DFT results

MgCu2Zn2O5 (R3m); r2SCAN meta-GGA; min. optical phonon freq. at Γ (imag. as negative): 52.85 1/cm
B2 AlIr (No. 221), +1.5% biaxial strain parallel to (110); M06-SX; cell volume per atom: 14 Å³/atom